Formula	Symmetry	Case	Method	Remark	Result
ordered Mg0.5Zn0.5GaAlO4	Imm2	-1% isotropic strain within the (001) plane	G0W0+BSE	-	reflectance at 589 nm 9.016 %; refractive index at 589 nm 1.858
C10H6Cl2N2O4	P-1	+1% isotropic strain within the (001) plane	HSE06+D3(BJ)	doubtful: the cell isn't fully relaxed	calculated band gap 2.45 eV